Calculated properties

| crystal | space group | system | functional | remark | initial-state C 1s core-level shift ΔE_B with respect to the perfect crystal for the atom at 2.9 Å from the defect centre [eV] | initial-state C 1s BE shift vs. pristine bulk (one atom at 3.1 Å from the defect center, lower-valued of 2 distinct environments there) [eV] | initial-state ΔE_B(C 1s) w.r.t. perfect crystal (one atom at r = 3.1 Å from defect center, higher-valued of 2 site types at this r) [eV] | initial-state C 1s BE shift vs. pristine bulk (one atom at 3.2 Å from the defect center, lower-valued of 2 distinct environments there) [eV] | initial-state ΔE_B(C 1s) w.r.t. perfect crystal (one atom at r = 3.2 Å from defect center, higher-valued of 2 site types at this r) [eV] | initial-state Si 2p core-level shift ΔE_B with respect to the perfect crystal for the atom at 3.3 Å from the defect centre [eV] |
|---|---|---|---|---|---|---|---|---|---|---|
| 4H-SiC | P63mc | F on C's site next to Sc on Si's site, 4H polytype, charge +2, on the C site with 4 Si at 1.88 to 1.90 Å and the Si site with 4 C at 1.88 to 1.89 Å | r2SCAN | such values missed their lab check | 1.46 | 1.04 | 1.12 | 1.20 | 1.36 | 0.57 |